Q: What does SevenNet-l3i5 (machine-learned potential) give for CPb₉ [I-4] (remark: doubtful: it relaxed to a cell whose proportions differ from the given one's by over 8%)?
A: The formation energy is 0.42 eV per atom.

Task: estimate the GGA-PBE result for TaW₃ [Cmmm] (remark: doubtful: it includes the strain energy of another functional's geometry).
Answer: formation energy -0.04 eV per atom

Experimentally, CaSi2 (R-3m) has a formation enthalpy of -151.04 kJ/mol.
Q: What does rSCAN give for CaSi₂ [P4₁32] (remark: doubtful: it includes the strain energy of another functional's geometry)?
A: The formation energy is -0.37 eV per atom.

Q: What does GGA-PBE give for BaSrZr₂O₆ [Pmm2]?
A: The formation energy is -3.26 eV per atom.

Task: estimate the r²SCAN+D3(BJ) result for Sn₃SiS₄Se₄ [P-3m1].
Answer: formation energy -0.45 eV per atom

Task: estimate the GGA-PBE result for MnFe₂Pt [P-6m2] (remark: doubtful).
Answer: formation energy 0.05 eV per atom

Task: estimate the GGA-PBE result for LaYAl₂O₆ [Imm2] (remark: doubtful: it includes the strain energy of another functional's geometry).
Answer: formation energy -3.24 eV per atom

Task: estimate the DFT-LDA result for BaSnSe₂Te [R3m] (remark: doubtful: it includes the strain energy of another functional's geometry).
Answer: formation energy -0.80 eV per atom